First-principles data

| Formula | Symmetry | Case | Functional | Remark | Result |
|---|---|---|---|---|---|
| Ti-Co compound TiCo5 | No. 65 | - | DFT-PBEsol | - | electronic density of states near the Fermi level (within about 0.2 eV) 0.967 states/eV per atom; spin polarisation in the vicinity of the Fermi level -45.36 %; GH 104.9 GPa; Hill Young's modulus EH 271.9 GPa; max. atomic spin moment ms 1.354 Bohr magnetons; VRH Poisson's ratio 0.296 |
| Mg-Pd-Au compound Mg2PdAu8 | No. 12 | (001) facet, film thickness 18.6 Å | SOGGA | - | electronic density of states near the Fermi level (within about 0.2 eV) 0.320 states/eV per atom |
| scandium copper zinc silicide Sc3CuZn3Si2 | No. 157 | neutral point defect Zn(Si), 27-atom simulation cell | DFT-r2SCAN | - | mean radial displacement of the defect's first coordination shell (positive outward) 0.007 angstrom; largest atomic shift in the host crystal 0.016 angstrom |
| Ca3CuN2O | No. 123 | - | BEEF-vdW | - | electronic density of states near the Fermi level (within about 0.2 eV) 0.542 states/eV per atom |
| scandium gallium telluride Sc5Ga2Te | No. 69 | neutral point defect V(Te), relative to the pure elements, supercell of 32 atoms | DFT-PBEsol | - | defect formation enthalpy ΔHf 4.15 eV |
| strontium ruthenium rhodium phosphide SrRuRhP2 | No. 119 | (100) facet, film thickness 5.9 Å | DFT-PBEsol | - | surface formation energy 1.62 J/m^2 |
| Hg-Bi compound HgBi2 | No. 164 | (10-10) facet, film thickness 7.8 Å | HISS+SOC | - | computed bandgap 0.00 eV |
| Ag-Cu compound Ag3Cu4 | No. 139 | point defect Ni(Ag) (12-fold site), substitution level 1/15 | DFT-HSE06 | - | electronic density of states near the Fermi level (within about 0.4 eV) 0.237 states/eV per atom |
| Mg2InBi | P4/mmm | As substituting for Bi, 1 in 8 | r2SCAN+SOC | - | electronic density of states near the Fermi level (within about 0.4 eV) 0.353 states/eV per atom |
| Na2Sb2Se3S | No. 6 | - | DFT-HSE06 | - | computed bandgap 1.27 eV |
| AgCoCl3 | Cmc21 | sheet, 1 layer | PET-OMat-S+D3(BJ) (machine-learned potential) | not the ground state | enthalpy of formation -0.68 eV per atom |
| Ba2InO3Cl | P4/nmm | - | DFT-r2SCAN | - | unit-cell parameter a 4.238 angstrom; unit-cell edge length c 15.07 angstrom; density ρ 5.804 g/cm3; mean nearest-neighbor separation 2.421 angstrom; minimum interatomic distance 2.090 angstrom |
| Pd-Cu-Sn compound Pd4CuSn | No. 12 | - | BEEF-vdW | - | computed bandgap 0.00 eV |
| Ta-Nb-Ru compound TaNb6Ru7 | No. 2 | point defect W(Nb) (8-fold site), substitution level 1/12 | rev-vdW-DF2 | doubtful: it includes the strain energy of another functional's geometry | substitutional energy 0.93 eV |
| RhTeBr | No. 160 | - | r2SCAN+rVV10 | - | volume per atom 25.2 Å³/atom |
| Sr-Cu compound Sr2Cu | No. 139 | (100) facet, film thickness 9.5 Å | DFT-PBEsol | - | E_vac − EF 3.00 eV |